Calculations on the aqueous cleavage of the Ge-O bond of Ge(OH)3-OSiH3 (a cluster model of SiGe's oxide) by water (2 further explicit waters, in pure water, associative path) with ωB97M-V/C-PCM//B3LYP-D4 (remark: this method missed its lab check; in ωB97M-V/SMD it lies below a neighboring minimum, so is no barrier from that side) yield an activation free energy from the separated reactants to the first transition state (Ge–O bond formation) at 25 °C of 19.7 kJ mol⁻¹, a Gibbs energy ΔG at 25 °C of transition state 2 (2 hydrogen transfers) referenced to infinitely separated reactants of 61.5 kJ mol⁻¹ and a fourth transition-state free energy with respect to infinitely separated reactants (germanium–oxygen bond cleavage, 25 °C) of 39.2 kJ mol⁻¹. With r2SCAN+rVV10, we obtain for one Pd atom on free-standing monolayer h-BN with a four-atom hole (one N and its three neighbours) whose 6 rim atoms each carry one H (where it lands) a minimum Pd–H distance of 2.14 Å. With rev-vdW-DF2//r2SCAN+rVV10, we obtain for hexafluoroacetylacetone (enol) adsorbed on amorphous HfO2 with 6.7 F per nm² (coverage 0.84 per nm², intact) (remark: not checked against measurements; one small patch, and a learned potential made the glass; the surface is metastable, as it has a lower form; a bond of the surface opens) a binding energy to the surface (negative if bound) of -0.93 eV. With r2SCAN on HSE06 geometries, we obtain for a substitutional Hg dopant in diamond (carbon) (charge 0, spin 1, about C2v symmetry, nucleus: C with 4 C at 1.49 to 1.57 Å, 1.49 Å from the atom with the most spin, mean of 4 alike) (remark: in a test radical the isotropic part was over 25% off the all-electron value) an A_iso(¹³C) of -9.70 MHz and a dipolar ¹³C hyperfine coupling constant T (A∥ = a_iso + 2T) of 0.70 MHz.